Simulation summary

The (101) surface of CuAl2-type CrSb2 (I4/mcm) (4.3 Å film) was studied in DFT-LDA, where its work function equals 4.25 eV.
Neutral F in an interstitial position in NbTa₂K₃O₉ (P4/mmm) (30-atom cell) was studied in DFT (PBEsol), where its calculated widest gap near the Fermi level equals 1.073 eV and its calculated gap between filled and empty levels equals 1.073 eV.
Within DFT (PBEsol), a film with its surfaces parallel to the (110) planes of PdCo₂ (about 7 Å thick ({100} on the underlying cubic axes), with Ir for the outermost Pd) is found to have a calculated band gap of 0.00 eV.
Measurements on bulk Ga2O3 (α, corundum, R-3c) find a band gap of 5.1 eV. The (0001) surface of alpha-Ga₂O₃ (R3̄c) (9.0 Å film) was studied in HSE06@PBE, where its calculated band gap equals 4.62 eV.
Within rSCAN, TiBeB (P6̄m2) is found to have a calculated band gap of 0.00 eV.
Within DFT (PBEsol), a neutral Ru antisite on the Al site in AlRu (R3̄m) (under -1.5% of biaxial strain in the (111) plane, 32-atom cell, Ru-rich) is found to have a formation energy of 1.19 eV.
Within DFT (PBEsol), the (001) surface of ordered Zr₀.₅Ti₀.₅O₂ (C2/m) (12.9 Å film) is found to have a surface energy of 1.21 J/m2.
A film with its surfaces parallel to the (001) planes of HfGe₂ (about 9 Å thick, with Zr for the outermost Hf) was studied in DFT-LDA, where its mean distance to the nearest neighbour equals 2.609 Å, its height between the outermost atoms equals 7.655 Å and its distance from a replaced site to the nearest atom of the rest of the film equals 2.667 Å.
A neutral Ge vacancy in SiGe (P3m1) (36-atom cell) was studied in HSE06 hybrid DFT, where its largest spin moment on one atom equals 0.000 μB.
Within r2SCAN meta-GGA, the (100) surface of CrB-type CaSi (Cmcm) (13.5 Å film) (remark: doubtful: it includes the strain energy of another functional's geometry) is found to have a surface energy of 1.12 J/m2.
Experiment gives CrTe (P63/mmc) a saturation moment per atom of 1.25 μB. Within r2SCAN meta-GGA, NiAs-type CrTe is found to have a net magnetic moment of 1.98 μB/atom.
Within DFT (PBEsol), Ga substituting for Si (site 3 of 4) in Ge2Si (P3m1) (25% Ga) is found to have a lattice constant a of 3.965 Å, a lattice constant c of 19.60 Å, a mean distance from the doped site to its 4 nearest neighbours of 2.463 Å and a change in volume per atom of 1.414 %.
Within MACE-MPA-0 (machine-learned potential), Al₄PtIr₂ (C2/m) is found to have a bulk modulus of 93 GPa.
Within DFT (PBEsol), the neutral Pb vacancy in PbMgO₂ (P4/nmm) (32-atom cell, from the pure elements) is found to have a formation energy of 4.20 eV.
W substituting for Mo in A15 Mo3Si (Pm-3n) (4.17% W) was studied in DFT (PBE), where its density of states within about 0.4 eV of the Fermi level equals 0.477 states/eV per atom.
Within DFT (PBEsol), Sn₂GeN₄ (P2₁/m) is found to have a shear modulus (Hill average) of 41.05 GPa, a Young's modulus (Hill average) of 111.9 GPa, a highest zone-centre vibration of the computed cell of 833.9 cm⁻¹, an energy of mixing from Sn3N4 and Ge3N4 in the P63/m structure of 35.76 meV/atom, a Poisson's ratio (Hill average) of 0.363 and a Vickers hardness (empirical estimate) of 6.199 GPa.
ordered PdTe₁.₂₅Se₀.₇₅ (R3) was studied in DFT (PBEsol), where its volume equals 22.0 Å³/atom.
Within PET-OMat-S (machine-learned potential), NbTi₂ZrB₈ (Cmmm) is found to have a bulk modulus of 246 GPa.
Within DFT (PBEsol), Nb₂CN (Imm2) is found to have a volume of 10.7 Å³/atom.
Within MACE-MPA-0 (machine-learned potential), ScInGe2O7 (C2) is found to have a shear modulus (Hill average) of 50.06 GPa, a Young's modulus (Hill average) of 133.6 GPa, a Poisson's ratio (Hill average) of 0.334, a longitudinal speed of sound in a polycrystal of 6.485 km/s, a transverse speed of sound in a polycrystal of 3.237 km/s and an elastic Debye temperature of 457.8 K.
The (010) surface of NiSi (Pmmn) (9.8 Å film) was studied in DFT-LDA, where its density of states within about 0.2 eV of the Fermi level equals 0.363 states/eV per atom.
The (010) surface of Sn2Ge3S2Te3 (Cm) (8.3 Å film) was studied in DFT (PBEsol), where its electron affinity equals 3.97 eV.
Within rev-vdW-DF2, a B dopant on a C site (site 5 of 5) in Ge₃Si₅C₅Sn₃ (Pm) (10% B) is found to have a density of states within about 0.4 eV of the Fermi level of 0.130 states/eV per atom.
Within revPBE, a (110) film of AlN (about 11 Å thick, with In for the outermost Al) is found to have an electron affinity of 3.89 eV.